crystal  symmetry  system  lab value  method  remark  E_vac − E_VBM [eV]
LaBO3  -  film, in (010) orientation,, ca. 8 Å thick, outermost oxygen exchanged for selenium  -  GGA-PBEsol  -  5.10
BiSbTe3  -  nanosheet  -  WC  -  5.22
wurtzite MgTe  P63mc, no. 186  (10-10) face, d_slab = 4.0 Å  -  GGA-PBEsol  -  5.88
YScN2  P4/mmm, no. 123  (110) face, d_slab = 7.1 Å  -  LDA  -  3.50
insoluble anhydrite (CaSO4)  -  (100) face, d_slab = 10.5 Å  -  r²SCAN  -  7.75
wurtzite InAs  P63mc, no. 186  (10-10) face, d_slab = 14.9 Å  InAs (F-43m): ionisation energy 5.3 eV (photoemission threshold)  PBEsol+D3  -  4.81
MnSeO3  Pnma, no. 62  (100) face, d_slab = 12.0 Å  -  HSE  not the ground state  6.95
BaLa2Cl8  C2/m, no. 12  (100) face, d_slab = 12.6 Å  -  GGA-PBEsol  -  7.49
InAl2N2P  P3m1, no. 156  (11-20) face, d_slab = 3.5 Å  -  GGA-PBEsol  -  5.78
Mg2AsI  R3m  (11-20) surface, 4.4 Å film  -  LAK  -  5.43
In4Se3S  Cm, no. 8  nanosheet, 1L nanosheet  -  r2SCAN+D3(BJ)  doubtful  6.29
KScSTe  R3m, no. 160  (11-20) face, d_slab = 6.1 Å  -  GGA-PBEsol  -  4.31
WMoO6  Pmc21, no. 26  nanosheet, 1L nanosheet  -  GGA-PBE  doubtful  8.58
Hg2Zn3S4Se  R3m, no. 160  (11-20) face, d_slab = 5.9 Å  -  PBEsol+D3  -  5.99
tetragonal AgI  P4/nmm  sheet, 3 layers  -  PBE+D3  -  5.44
In3Al3Se4Te2  -  nanosheet  -  PBE0@PBE  doubtful  6.19
Sn2GeSeTe2  P3m1  (11-20) surface, 4.3 Å film  -  GGA-PBEsol  -  4.67
NaNO2  Imm2  (010) surface, 5.4 Å film  -  GGA-PBE  -  6.39
InGaAlP3  Imm2, no. 44  (010) face, d_slab = 5.9 Å  -  r²SCAN  -  5.55
K2PtC2  P-3m1  (11-20) surface, 5.2 Å film  -  GGA-PBE  -  1.35
Cd4S2SeTe  Cm, no. 8  (010) face, d_slab = 8.6 Å  -  HSE06@PBE  -  6.22
diamond cubic Si  Fd-3m, no. 227  (111) face, 6.3 Å slab, dangling bonds saturated with H  -  HSE  -  5.34
4H-SiC  P63mc, no. 186  (10-10) face, 8.0 Å slab, dangling bonds saturated with H  -  LDA  -  5.15
Ga5P2As3  Cm, no. 8  (010) face, d_slab = 5.9 Å  -  PBEsol+D3  -  5.18